Simulation summary

| Formula | Space group | Case | Functional | Result |
|---|---|---|---|---|
| tetragonal ordered Sr₀.₅Ca₀.₅O(100) | I4₁/amd, #141 | SrCaO₂-terminated, with SrCaO₂ beneath | r2SCAN | outer atoms move out from slab middle (O) -0.09 Å; outer atoms move out from slab middle (Sr) 0.04 Å; outer atoms move out from slab middle (Ca) -0.12 Å |
| Sr2BN2F | Pnma | (100) surface, ending in Sr over F | r2SCAN | outer atoms move out from slab middle (Sr) -0.27 Å |
| tetragonal ScNi₂P₂(103) | I4/mmm, #139 | Ni-terminated, with P beneath | r2SCAN | outer atoms move out from slab middle (Ni) -0.38 Å |
| monoclinic yttrium diselenide (YSe₂) | P2₁/c, #14 | (100) slab, terminated by a half layer of Se, with Y beneath | r2SCAN | outer atoms move out from slab middle (Se) -0.13 Å |